- tetragonal RbNaCa2Re2O10 [P4/nmm, No. 129]: r2SCAN average volume per atom 17 A^3/atom
- InAlSiO5 [Pnma]: r2SCAN magnetization M 0.0 μB per atom
- monoclinic SbAsTe3 [C2/m, No. 12]: r²SCAN+rVV10 shear modulus 19 GPa, Young's modulus 46 GPa
- CaO2 [C2/c]: r²SCAN+rVV10 D_calc 3.28 g cm⁻³, formation energy with respect to competing phases -17 meV atom⁻¹, atomization energy per atom 4.86 eV atom⁻¹ [experiment: CaO2 (I4/mmm): density = 3.23 g/cm³]
- LiBeVO4 [R3]: r2SCAN bulk modulus K 88 GPa
- orthorhombic BeNiAl3BO8(102) [Pmc21, No. 26]: r²SCAN+U surface energy per unit area 1.9 J/m2
- Na3Sc2V3O12 [Ia-3d]: DD-r²SCANH DD-r²SCANH E_g(min. direct) − E_g(fundamental) 0.00 eV
- tetragonal Ti8TaW11N20 [P4mm, No. 99]: r2SCAN bulk modulus K 327 GPa
- orthorhombic RbTaW4S10 [Amm2, No. 38]: HSE06 calculated band gap 2.2 eV
- Mn15FeV4N20 [P4/m], (001) surface: r2SCAN adsorption energy of NH3 calculated with this run's functional -0.58 eV
- mixed-valence perovskite CsAuI3(103): r²SCAN+rVV10 surface energy per unit area 0.3 J/m2
- orthorhombic KB4CN3 [Pmm2, No. 25]: r2SCAN average volume per atom 13 A^3/atom
- monoclinic BiRe2O6 [C2/c, No. 15]: r2SCAN formation energy from the elements -1.6 eV atom⁻¹
- tetragonal LiMgSb(100) [P42/mmc, No. 131]: r²SCAN+rVV10 surface energy per unit area 0.6 J/m2
- Sr2SF2 [P-3m1]: r²SCAN+rVV10 D_calc 3.99 g cm⁻³, formation energy with respect to competing phases 28 meV atom⁻¹, atomization energy per atom 5.29 eV atom⁻¹
- KMo2O4 [P-1]: r2SCAN calculated band gap 0.5 eV
- monoclinic LaAsO3 [P21/c, No. 14]: HSE06 calculated E_g (direct) 5.00 eV, calculated E_g (with SOC) 4.98 eV, D_calc 5.72 g cm⁻³, formation energy with respect to competing phases -28 meV atom⁻¹
- rhombohedral AgCuSc2O4 [R-3m, No. 166]: r²SCAN+rVV10 bulk modulus K 146 GPa
- orthorhombic KSrBiMoO6 [Pna21, No. 33]: HSEsol average volume per atom 18 A^3/atom
- monoclinic Ag7Cu8GaAl16S32 [Cm, No. 8]: r²SCANh average volume per atom 20 A^3/atom
- orthorhombic BiFe2O5 [Pbam, No. 55]: r²SCAN+U largest atomic magnetic moment 3.89 Bohr magnetons, saturation magnetisation μ_0M_s 0.00 T, energy gain of the FM state over the most stable alternative spin configuration -100.3 meV per magnetic atom
- monoclinic Y2Ge2O7 [C2/m, No. 12]: HSE06 calculated E_g (direct) 5.94 eV, D_calc 4.66 g cm⁻³, formation energy with respect to competing phases -41 meV atom⁻¹
- orthorhombic LaWSbO6 [Pna21, No. 33]: r2SCAN average volume per atom 15 A^3/atom
- LiMg2Al2PTe4 [P21], neutral Mg vacancy: r2SCAN vacancy-induced change in total magnetic moment 2 Bohr magnetons